Computed values

DFT-r2SCAN gives interstitial carbon at an asymmetric 70° grain boundary in hexagonal close-packed ruthenium, boundary planes (10 -6 -4 1)/(8 -6 -2 -9) (94 sites prescreened with a machine-learned potential, this one at rank 59 from the most stable, 0.99 solute atoms per square nanometre) (remark: not checked against measurements) a ΔE_seg (reference: solute at its most stable site in bulk Ru, negative = favourable) of -0.14 eV.